DFT results

Crystal  Space group  Case  Theory  Remark  Result  measured
HgTe  F-43m  at 6 GPa  DFT-r2SCAN  -  calculated band gap 0.00 eV  HgTe (zincblende, F-43m) at ambient pressure: band gap = 0.0 eV (298 K, zero-gap, direct)
ScZnAsO  R-3m, rhombohedral  -  DFT-PBEsol  -  minimum optical phonon frequency ω_min at the Γ point (imaginary modes negative) 78.15 1/cm  -
Ca2CoO3  Immm, orthorhombic  -  BEEF-vdW  -  net magnetic moment μ 0.22 μB per atom  -
CuSbS  Pmn21  -  DFT-HSE06  -  N(E) within ~0.2 eV of EF 0.308 states/eV per atom  -
MgFeO2  P4/mmm  -  LDA+SOC  -  N(E) within ~0.2 eV of EF 0.723 states/eV per atom; highest spin magnetic moment among all atomic sites 3.382 μB; largest absolute orbital contribution to an atom's magnetic moment 0.087 μB  -
Pb2Mn2S3Te  Pm, monoclinic  -  DFT-r2SCAN  -  ΔHf -0.75 eV/atom  -
GaNbO4  C2/m  -  r²SCAN+D3(BJ)-ATM  doubtful: it includes the strain energy of another functional's geometry  ΔHf -2.58 eV/atom  -
ZnO  R3m, rhombohedral  uniaxially strained by +1.5% along [0001]  DFT-r2SCAN  -  a 3.221 Å; c-axis length 23.93 Å; mass per unit volume 5.654 g/cm^3; average nearest-neighbor distance 1.978 Å; shortest center-to-vertex distance in the Zn coordination polyhedron 1.978 Å; maximum distance from Zn to its first-shell neighbors 1.988 Å  unstrained ZnO (zincite, P63mc): density = 5.68 g/cm³ (from specific gravity)
δ-Pd2Al3  P-3m1, trigonal  -  SG4  -  ΔHf -0.76 eV/atom  -
Ni2Ga2Sn  P-3m1, trigonal  -4.5% (0001) biaxial strain  HSE03  -  atomic volume 14.5 Å3/atom  -
CuGaZn  P4/nmm, tetragonal  keeping the CuGaAl lattice  DFT-r2SCAN  -  room-temperature resistivity 6.6 micro-ohm cm  -
RuSbAs  P2_1/c, monoclinic  -  PET-OMAD-S (machine-learned potential)  -  atomic volume 19.4 Å3/atom  -
LaNi4Cu  F-43m  -  DFT-HSE06  -  N(E) within ~0.2 eV of EF 0.513 states/eV per atom  -
ZrTiSi  I4/mmm, tetragonal  +2.4% (001) biaxial strain  PET-OMat-S (machine-learned potential)  -  E_strain 14.25 meV per atom; direction-averaged in-plane stress σip (positive for tension) 5.130 GPa  -
Sc4ZrCu  P4/mmm  -  SevenNet-l3i5 (machine-learned potential)  -  isotropic shear modulus μ (Hill approximation) 23.02 GPa; VRH Young's modulus 62.48 GPa; C11 111.7 GPa; C12 51.35 GPa; C13 62.24 GPa; C33 83.71 GPa  -
CdIn4P4Se  R3m, rhombohedral  -  r²SCAN+D3(BJ)-ATM  -  electron effective mass 0.08 m₀  -